Computed values

1. CrMoO6 [Amm2], at 6 GPa: PBE (remark: doubtful) hole mass (harmonic mean over directions) 1.476 m_e
2. Ge1 Mg2 O6 Ti1 [R3], (0001) biaxial strain, ε = +0.5%: BLYP hole mass (harmonic mean over directions) 1.758 m_e
3. Mg2 O3 Zn1 [P3̄m1], +3% [0001] uniaxial strain: revPBE+D3(BJ) hole mass (harmonic mean over directions) 1.072 m_e, energy relative to the unstrained cell 7.560 meV/atom, uniaxial stress, positive in tension 8.842 GPa
4. ordered Mg₀.₂₅Cd₀.₂₅Zn₀.₅O [P1], P1 ordering, 73% unlike pairs: PBE hole mass (harmonic mean over directions) 0.646 m_e, energy relative to the Cm order -11.20 meV/atom
5. Ba1 O6 Pb1 Sn2 [P4/mmm]: r2SCAN+rVV10 (remark: doubtful) hole mass (harmonic mean over directions) 1.428 m_e
6. ordered Ga₀.₇₅Al₀.₂₅N [P3m1], (101̄0) biaxial strain, ε = +1%: WC hole mass (harmonic mean over directions) 0.499 m_e
7. Be4SeTe3 [P-4m2]: PBEsol hole mass (harmonic mean over directions) 0.297 m_e, shear modulus (Hill average) 42.99 GPa, Young's modulus (Hill average) 105.4 GPa, elastic constant C11 128.5 GPa, elastic constant C12 21.22 GPa
8. Li₃TaO₄ (lithium orthotantalate) [Pmn2₁], +1% [001] uniaxial strain, lateral dimensions fixed: PBEsol (remark: doubtful) hole mass (harmonic mean over directions) 3.579 m_e
9. titanium dioxide-II, (100) biaxial strain, ε = -1%: LDA hole mass (harmonic mean over directions) 2.183 m_e, energy relative to the unstrained cell 2.065 meV/atom, mean in-plane stress, positive in tension -3.060 GPa; vs experiment: unstrained TiO2 (anatase, I41/amd): hole mass 0.8 m_e (298 K)
10. Ge1 O8 Si2 Zr1 [I4̄m2]: LDA hole mass (harmonic mean over directions) 1.885 m_e
11. Nb1 O6 Sc1 Sr2 [Amm2], (010) biaxial strain, ε = +1.5%: WC hole mass (harmonic mean over directions) 1.458 m_e, energy relative to the unstrained cell 5.228 meV/atom, mean in-plane stress, positive in tension 4.085 GPa
12. Pb1 Se1 Te1 Zn1 [P3m1], constrained to the PbCdSeTe lattice: LDA hole mass (harmonic mean over directions) 0.524 m_e
13. Cl3 K4 P3 [Cm]: rev-vdW-DF2 (remark: doubtful: it relaxed to a cell whose proportions differ from the given one's by over 8%) hole mass (harmonic mean over directions) 2.803 m_e
14. ordered Cd₀.₅Zn₀.₅Se [P3m1], shear strain of +4.5% between the [11̄00] and [0001] directions: PBEsol (remark: doubtful: the differences between the cells may be largely numerical noise or rounding) hole mass (harmonic mean over directions) 0.199 m_e
15. GeC (germanium carbide) [P6₃/mmc]: GFN1-xTB (tight binding) (remark: doubtful: it relaxed to a cell whose proportions differ from the given one's by over 8%) hole mass (harmonic mean over directions) 0.748 m_e
16. Al1 Ga2 Lu1 S6 [R3], +4.5% equibiaxial strain in (0001), other strain components zero: rev-vdW-DF2 hole mass (harmonic mean over directions) 0.625 m_e